DFT results

According to DD-PBE0 on HSE06 geometries, the Cu_i–Zr_Hf complex in monoclinic hafnium(IV) oxide (charge 0, spin 1/2, about C1 symmetry, nucleus: Cu with 3 O at 1.95 to 2.19 Å, 1 Zr at 2.55 Å and 3 Hf at 2.63 to 2.74 Å, part of the defect, 2.55 Å from the atom with the most spin) (remark: this charge is never the stable one) has a Voronoi spin population of the atom of 0.243 electrons.
According to DFT-HSE06, a defect pair of a native C interstitial and a vanadium atom occupying a Si lattice site in 4H-carborundum (4H polytype, charge +1, spin 1, on the quasi-cubic site of Si, about C3v symmetry, nucleus: Si with 4 C at 1.85 to 1.90 Å, 3.21 Å from the atom with the most spin, mean of 6 alike) (remark: the ground state is unsure) has a Voronoi spin population of the atom of 0.007 electrons, a s-projected spin magnetization within the atom's PAW sphere of 0.002 electrons, a p-projected spin magnetization within the atom's PAW sphere of 0.001 electrons and an integrated d spin density inside the atomic PAW sphere of 0.001 electrons.